- Pt4I3Br5 in P1: r²SCAN+SOC (remark: doubtful: it includes the strain energy of another functional's geometry) PtI2–PtBr2 mixing energy (P21/c endmembers as reference) 8.309 meV per atom